Calculated properties

| compound | space group | case | method | remark | result | experiment |
|---|---|---|---|---|---|---|
| ThP2S6 | P42/m | - | HSE06 | - | lattice constant a 7.069 Å; lattice constant c 9.876 Å | - |
| YRh3P | I4mm | Co incorporated on the Rh sublattice (12-fold site), 1 in 15 | r²SCAN | - | lattice constant a 3.945 Å; lattice constant c 10.38 Å; mean distance from the doped site to its 2 nearest neighbours 2.200 Å; change in volume per atom -1.071 % | - |
| L21 MnCo2Sn | - | Mg incorporated on the Co sublattice, 1 in 16 | r²SCAN | - | lattice constant a 6.012 Å; mean distance from the doped site to its 8 nearest neighbours 2.717 Å; change in volume per atom 3.139 % | - |
| YGe2NbO8 | I-4m2 | Al incorporated on the Ge sublattice (site 1 of 2), 1 in 8 | r²SCAN | - | lattice constant a 6.763 Å; lattice constant c 6.254 Å; mean distance from the doped site to its 4 nearest neighbours 1.773 Å; change in volume per atom -0.109 % | - |
| CaPdIn6 | P4/mmm | - | r²SCAN | doubtful: the k-mesh, or the interpolation on it, may be too coarse | lattice constant a 4.628 Å; lattice constant c 9.480 Å | - |
| Zr5Si3N | P63/mcm | Hf incorporated on the Zr sublattice (8-fold site), 1 in 20 | r²SCAN | - | lattice constant a 7.918 Å; lattice constant c 5.603 Å; mean distance from the doped site to its 8 nearest neighbours 2.776 Å; change in volume per atom -0.241 % | - |
| SrIn2I4 | C2/m | - | r2SCAN+rVV10 | - | lattice constant a 15.24 Å; lattice constant b 4.735 Å; lattice constant c 10.35 Å | - |
| ScRuNiZn | F-43m | La substituting for Sc, 1 in 8 | r²SCAN | - | lattice constant a 6.130 Å; mean distance from the doped site to its 8 nearest neighbours 2.688 Å; change in volume per atom 2.073 % | - |
| Hf3Ti2C5 | Immm | - | r²SCAN | - | lattice constant a 3.198 Å; lattice constant b 4.536 Å; lattice constant c 15.97 Å; density 9.910 g/cm³; mean distance to the nearest neighbour 2.231 Å; shortest distance between two atoms 2.193 Å | - |
| ordered ZnSe0.75Te0.25 | Pmm2 | - | r2SCAN+D3(BJ) | - | lattice constant a 4.109 Å; lattice constant b 8.204 Å; lattice constant c 5.599 Å | - |
| AgFeO2 | C2/c | - | PBEsol | - | lattice constant a 12.77 Å; lattice constant b 2.736 Å; lattice constant c 5.160 Å; density 7.511 g/cm³; mean distance to the nearest neighbour 1.967 Å; β of the conventional cell 106.2 ° | AgFeO2 (delafossite, R-3m): density 6.39 g/cm³ (single crystal, Berman balance in toluene) |
| KCaCl3 | Cmcm | Na incorporated on the Ca sublattice, 1 in 6 | r²SCAN | - | lattice constant a 4.081 Å; lattice constant b 13.19 Å; lattice constant c 10.21 Å; mean distance from the doped site to its 6 nearest neighbours 2.815 Å; change in volume per atom -0.545 % | - |